{"formula": "Bi3La2Sr2", "sg": "R-3m", "xc": "r²SCAN+rVV10", "remark": "the magnetic order is undecided", "magnetic moment per atom [μ_B/atom]": 0.14}
{"formula": "Ag4Bi7As8", "sg": "P21/m", "xc": "r²SCAN+rVV10", "magnetic moment per atom [μ_B/atom]": 0.00}
{"formula": "Ti3CN5", "sg": "Pmmm", "xc": "r²SCAN", "magnetic moment per atom [μ_B/atom]": 0.00}
{"formula": "Rh2Na4As4H", "sg": "P4/mnc", "xc": "r²SCAN+rVV10", "magnetic moment per atom [μ_B/atom]": 0.00}
{"formula": "GaLi2BS4", "sg": "I-4", "xc": "HSE06", "magnetic moment per atom [μ_B/atom]": 0.00}
{"formula": "Th3Y4NaAs6Te2", "sg": "R-3m", "xc": "r²SCAN", "magnetic moment per atom [μ_B/atom]": 0.00}
{"formula": "NaSc5Ir4Ag2", "sg": "I4/mmm", "xc": "r²SCAN", "magnetic moment per atom [μ_B/atom]": 0.00}
{"formula": "Sc18NaS21", "sg": "P-62m", "xc": "r²SCAN+rVV10", "magnetic moment per atom [μ_B/atom]": 0.00}
{"formula": "NiAlO5As", "sg": "Pnma", "xc": "r²SCAN+U", "magnetic moment per atom [μ_B/atom]": 0.00}
{"formula": "Zr6GeN2Te", "sg": "Pmmn", "xc": "PBEsol", "magnetic moment per atom [μ_B/atom]": 0.00}
{"formula": "Ba5Zn2B4O12F2", "sg": "C2/c", "xc": "r²SCAN", "magnetic moment per atom [μ_B/atom]": 0.00}
{"formula": "TlHf12C8Sb8", "sg": "R-3m", "xc": "r²SCAN", "magnetic moment per atom [μ_B/atom]": 0.00}
{"formula": "SnRuReSc3Cs", "sg": "I4/mmm", "xc": "r²SCAN", "magnetic moment per atom [μ_B/atom]": 0.00}
{"formula": "MoV2O8", "sg": "Cm", "xc": "r²SCAN", "magnetic moment per atom [μ_B/atom]": 0.00}
{"formula": "Sc4AsS4", "sg": "R-3m", "xc": "r²SCAN+rVV10", "magnetic moment per atom [μ_B/atom]": 0.00}
{"formula": "CaSn(SO4)3", "sg": "R3c", "xc": "r²SCANh", "magnetic moment per atom [μ_B/atom]": 0.00}
{"formula": "Cd2GeTe4", "sg": "I-4", "xc": "r²SCANh", "magnetic moment per atom [μ_B/atom]": 0.00}
{"formula": "Li4Al2SbTe2I3", "sg": "P-4m2", "xc": "r²SCAN+rVV10", "magnetic moment per atom [μ_B/atom]": 0.00}
{"formula": "Co3Th", "sg": "R-3m", "xc": "r²SCAN", "magnetic moment per atom [μ_B/atom]": 0.00}
{"formula": "Sr3AgAsO6", "sg": "R-3c", "xc": "HSE06", "magnetic moment per atom [μ_B/atom]": 0.00}
{"formula": "defect chalcopyrite zinc aluminum selenide", "xc": "r²SCAN+rVV10", "magnetic moment per atom [μ_B/atom]": 0.00}
{"formula": "ZnZr6Sb", "sg": "Fm-3m", "xc": "r²SCAN+rVV10", "magnetic moment per atom [μ_B/atom]": 0.00}
{"formula": "TaTlF8", "sg": "Cmmm", "xc": "r²SCAN+rVV10", "magnetic moment per atom [μ_B/atom]": 0.00}
{"formula": "WIn34N36", "sg": "P3", "xc": "r²SCAN", "magnetic moment per atom [μ_B/atom]": 0.00}
{"formula": "ScLuSr3O6", "sg": "C2", "xc": "r²SCAN", "magnetic moment per atom [μ_B/atom]": 0.00}
{"formula": "CaNaHO", "sg": "P21/m", "xc": "r²SCAN+rVV10", "magnetic moment per atom [μ_B/atom]": 0.00}
{"formula": "AgCuPd2", "sg": "Fm-3m", "xc": "r²SCAN", "magnetic moment per atom [μ_B/atom]": 0.00}
{"formula": "NdB3N4", "sg": "P-62c", "xc": "r²SCAN", "remark": "4f moments left out", "magnetic moment per atom [μ_B/atom]": 0.00}
{"formula": "NiIn3", "sg": "P42/mnm", "xc": "r²SCAN", "magnetic moment per atom [μ_B/atom]": 0.00}
{"formula": "W3Ta6CsSi18N36", "sg": "P-6m2", "xc": "r²SCAN", "remark": "the magnetic order is undecided", "magnetic moment per atom [μ_B/atom]": 0.02}
{"formula": "Pt2K", "sg": "Fd-3m", "xc": "r²SCAN", "magnetic moment per atom [μ_B/atom]": 0.00}
{"formula": "Sc8C3N12", "sg": "P-31m", "xc": "HSEsol", "magnetic moment per atom [μ_B/atom]": 0.00}